Calculated properties

r2SCAN meta-GGA gives a neutral Ni vacancy (VNi) in Fe<sub>3</sub>Ni<sub>2</sub> in P4/mmm, no. 123 (Ni-rich) a ΔE<sub>f</sub> of 2.1 eV.
r2SCAN meta-GGA predicts that NiRuS<sub>4</sub> in P2<sub>1</sub>/c, no. 14 has a modulus of rigidity (G) of 96 GPa and a Young's modulus E of 231 GPa.
r2SCAN meta-GGA gives a (001) slab of CoPdP in P4/nmm, no. 129 (no spin) a work function of 4.0 eV.
r2SCAN+rVV10 predicts that Tl<sub>2</sub>MnGeTe<sub>4</sub> in I-42m, no. 121 has a net magnetic moment μ of 0.0 μB per atom.
the study of doping limits (r2SCAN+rVV10, against HSE06's band edges) predicts that MgAl<sub>2</sub>Te<sub>4</sub> in R-3m, no. 166 has an n-type doping limit below the conduction band minimum of 0.598 eV and a p-type Fermi-level pinning energy above the valence-band maximum of 0.29 eV.
r2SCAN meta-GGA gives CaCuSi2 in P21/m a formation energy per atom of -0.4 eV atom⁻¹.
r2SCAN+rVV10 predicts that a (001) slab of Cd<sub>2</sub>Sn<sub>2</sub>SbP<sub>3</sub> in C2, no. 5 (another cut) (remark: may be polar) has a γ<sub>surf</sub> of 0.8 J m-2.
r2SCAN meta-GGA predicts that Ba2MoN3 in Cmce has an equilibrium crystal shape (ECS) elongation of 1.26, a flatness of the Wulff polyhedron of 1.2, an area fraction of the dominant facet family in the Wulff shape of 37 %, an average surface energy γ<sub>avg</sub> of the Wulff particle of 0.58 J m-2, a formation energy at a particle size of 5 nm of -0.901 eV atom⁻¹ and a sphericity of the Wulff shape of 0.88.